Q: What does HISS give for an O vacancy with added N near the interface of amorphous ZrO2 on amorphous SiO2 (0.3 Å into the amorphous ZrO2 from interface 1) (remark: one site in one model; not checked against measurements)?
A: The energy gain on capture of a free N atom (positive if bound) without change of the charge state +1 is 4.06 eV, the energy gain on capture of a free N atom (positive if bound) without change of the charge state 0 is 4.91 eV and the detachment energy of nitrogen as a free atom when the Fermi level lies at the conduction band edge of amorphous ZrO2 is 8.42 eV.

Q: What does HISS give for O-deficient site (V_O) with added N close to the a-Al2O3/a-InGa3Zn2O8 interface (d_int = 0.8 Å (in a-InGa3Zn2O8, from interface #2)) (remark: one site in one model; a lower structure may be missing; the passivant doesn't stay bonded at the defect; includes a wider rearrangement of the stack; an unsure charge correction; not checked against measurements)?
A: The Eb(N) at EF = EV of a-InGa3Zn2O8 (vs. free N atom, Eb > 0 means bound) is 9.12 eV and the dissociation energy for release of a free N atom, EF at midgap of a-InGa3Zn2O8 is 3.40 eV.